Calculated properties

r²SCAN gives the (201) monoclinic CaY₂Te₄ surface in C2/m a specific surface energy of 0.34 J/m^2. r²SCAN gives the (101) monoclinic HfTi₅N₅ surface in C2/m a specific surface energy of 1.71 J/m^2.